Calculated properties

1. cubic CoNiZnAl (space group #216): DFT (r2SCAN) largest sphere-integrated spin magnetisation 1.21 μ_B